First-principles data

We ran r²SCAN+rVV10 on the (01-15) face of copper molybdenum bromide Cu2MoBr6 (space group R-3) and found that its work function Φ is 5.98 eV.
We ran r²SCAN on the bismuth palladium oxide BiPd3O6 (space group Cmmm) and found that its V/N is 12.4 A^3/atom.
When SbSi15F64(110) (space group P-43m) is calculated with r²SCAN+rVV10, the surface energy γ is 0.09 J/m2.
We ran HSE06 on Ga3AlSb4 (space group P-43m) and found that its calculated bandgap energy is 1.06 eV.
We ran r²SCAN on δ-NbH2 and found that its B_0 is 187 GPa.
We ran PBEsol on YCu4Zn2 intermetallic (space group I4/mmm) and found that its magnetic moment per atom is 0.00 Bohr magnetons per atom.
We ran r²SCAN on Hf2Pd3Zn intermetallic (space group P-3m1) and found that its V/N is 16.9 A^3/atom.
When PrPd2Cu2Ag intermetallic (space group Imm2) is calculated with r²SCAN, the V/N is 16.9 A^3/atom.
We ran r²SCAN+rVV10 on Mg2Ni3P (space group R-3m) and found that its modulus of elasticity in shear is 83 GPa and its tensile modulus is 209 GPa.
We ran r²SCAN on the (110) face of IrCdIn intermetallic (space group Pmmm) and found that its work function Φ is 3.88 eV.
We ran HSE06 on the bismuth manganese tin oxide Bi16MnSn15O56 (space group P-1) and found that its calculated bandgap energy is 2.98 eV.
We ran r²SCAN on the manganese platinum antimonide MnPt6Sb (space group P4/mmm) and found that its magnetic moment per atom is 0.00 Bohr magnetons per atom.
When NiIr4 intermetallic (space group I4/m) is calculated with r²SCAN, the crystal elongation from the Wulff construction is 1, the ECS flatness is 1, the weighted surface energy of the Wulff shape is 2.55 J/m2, the nanoparticle formation energy (size 5 nm) is 0.292 eV/atom and the sphericity of the Wulff shape is 0.91.
When RhTe2 (space group Pa-3) is calculated with r²SCAN, the formation energy from the elements is -0.43 eV/atom.
We ran r²SCAN on the (031) face of Ca3Ir intermetallic (space group Pnma) and found that its surface energy γ is 0.62 J/m2.
When the rubidium strontium chloride Rb4SrCl6 (space group R-3c) is calculated with r²SCAN+rVV10, the mass density is 2.94 g/cm3, the ΔE vs. competing phases is 18 meV atom⁻¹ and the cohesive energy E_c is 3.64 eV/atom.
We ran r²SCAN on Sc5Ge2Sb2 (space group Cmce) and found that its mass density is 5.15 g/cm3, its ΔE vs. competing phases is -18 meV atom⁻¹, its cohesive energy E_c is 4.68 eV/atom and its N(E_F) is 0.75 per eV per atom.
We ran r²SCAN on the aluminum molybdenum oxide AlMoO4 (space group Cmmm) and found that its formation energy from the elements is -2.57 eV/atom.
When the (211) face of scandium gallium germanide Sc3Ga2Ge3 (space group I4cm) is calculated with r²SCAN, the surface energy γ is 1.03 J/m2.
When the (0001) face of vanadium molybdenum carbide VMoC (space group P3m1) is calculated with r²SCAN, the surface energy γ is 2.71 J/m2.
When FeSi-type BeAu(201) is calculated with r²SCAN, the surface energy γ is 1.30 J/m2.
We ran r²SCAN on ordered Ba0.75Ca0.25O (space group Amm2) and found that its calculated bandgap energy is 2.78 eV.
We ran r²SCAN on the (11-2) face of Pd13Ga5 intermetallic (space group C2/m) and found that its surface energy γ is 1.39 J/m2.
We ran r²SCAN+rVV10 on CdCu2SiTe3S(001) (space group Cm) and found that its surface energy γ is 0.45 J/m2.
When HgCuAgSiS4 (space group I-4) is calculated with HSE06 with spin-orbit coupling where it matters, averaged at 300 K, over all directions, the average hole effective mass (HSE06) is 1.13 m_0.
We ran the study of doping limits (r²SCAN, against HSE06's band edges) on delafossite AgLuO2 and found that its depth of the n-type pinning level below the bottom of the conduction band is 1.36 eV and its p-type Fermi level limit above E_v is 0.04 eV.
When perovskite CrMn2SbO6 is calculated with r²SCAN+U, the formation energy from the elements is -2.00 eV/atom.
When Rb2PtC4N4(011) (space group Imma) is calculated with r²SCAN+rVV10, the surface energy γ is 0.36 J/m2.
We ran an optimally tuned hybrid (PBE-based) on B16As8P7N (space group I-4) and found that its optimally tuned α_SR is 25.6 % and its spread of the WF selected for tuning is 2.95 Å².
In experiments on WSi2 (I4/mmm), the density is 9.88 g/cm³ (tetragonal MoSi2 type). When tetragonal WSi2 is calculated with r²SCAN, the mass density is 9.90 g/cm3, the cohesive energy E_c is 6.08 eV/atom and the N(E_F) is 0.064 per eV per atom.
When GdPd2Ga (space group Pnma) is calculated with r²SCAN (remark: the magnetic order is undecided), the magnetic moment per atom is 0.00 Bohr magnetons per atom.
We ran r²SCAN on VSiO3(130) (space group C2/c) and found that its surface energy γ is 1.47 J/m2.